Relaxed structures from a DFT study of a free-standing (-101) film of 8 cation layers cut from monoclinic (P21/c) HfO2; with 3 HCl taken up on each face per 35 Å² cell

They can include metastable forms, forms that only their symmetry keeps from distorting, and reference structures, such as a clean host or a free molecule. Many lattices were held, and may come from another functional. Learned potentials proposed many of the starting structures, and made any amorphous part.

A film (6 Cl, 6 H, 16 Hf and 32 O atoms), relaxed in r2SCAN+rVV10:
60
Lattice="5.1829 0 0 0 6.6928 0 0 0 35.9" pbc="T T F"
Cl 1.7 5.879 6.999
H 2.152 0.323 7.415
Cl 2.612 2.451 8.438
H 1.573 4.955 9.223
Cl 4.309 6.071 9.354
H 0.624 0.546 10.137
O 1.75 4.779 10.163
O 1.278 0.854 10.819
Hf 2.403 2.841 10.795
Hf 2.855 6.13 11.318
O 3.689 1.383 11.443
O 3.542 4.18 11.838
O 0.891 3.017 12.122
Hf 0.175 1.129 12.747
O 1.291 5.847 12.847
O 3.967 6.26 13.174
Hf 5.001 4.338 13.286
O 4.369 2.421 13.965
O 1.754 1.309 14.084
Hf 2.38 6.076 14.719
O 1.35 4.11 14.849
O 3.851 4.572 15.123
Hf 2.804 2.603 15.268
O 3.427 0.664 15.917
O 0.83 6.271 16.037
Hf 0.213 4.336 16.689
O 1.252 2.368 16.828
O 3.932 2.837 17.102
Hf 4.972 0.867 17.236
O 4.359 5.62 17.894
O 1.767 4.538 18.006
Hf 2.38 2.599 18.662
O 1.341 0.629 18.797
O 3.844 1.098 19.071
Hf 2.804 5.823 19.21
O 3.421 3.888 19.861
O 0.835 2.802 19.981
Hf 0.212 0.864 20.631
O 1.26 5.588 20.776
O 3.941 6.049 21.049
Hf 4.971 4.083 21.179
O 4.345 2.158 21.815
O 1.777 1.045 21.935
Hf 2.409 5.821 22.614
O 1.375 3.901 22.725
O 3.882 4.312 23.051
Hf 2.767 2.338 23.151
O 3.485 0.45 23.775
O 0.953 5.979 24.064
O 1.097 2.084 24.455
Hf 0.262 4.029 24.581
Hf 4.994 0.626 25.104
O 3.869 2.613 25.079
O 4.339 5.38 25.735
H 3.214 2.92 25.761
Cl 1.716 4.084 26.546
H 4.159 5.205 26.674
Cl 0.012 1.02 27.462
H 4.738 3.153 28.489
Cl 4.293 4.294 28.901
